First-principles data

Formula  Case  Functional  Remark  Trap energy E<sub>T</sub> − E<sub>V</sub> for the +2/+1 transition, with respect to the Si<sub>0.5</sub>Ge<sub>0.5</sub> valence band [eV]
near-interface Si vacancy, SiO<sub>2</sub> on relaxed (001) Si<sub>0.5</sub>Ge<sub>0.5</sub>  0.8 Å into the Si0.5Ge0.5 from interface 2, at a site bonded to 1 Ge + 2 O + 1 Si  HISS  one site in one model; one charge is only metastable; includes a wider rearrangement of the stack; the same calculation in HSE06 missed its lab check  -0.29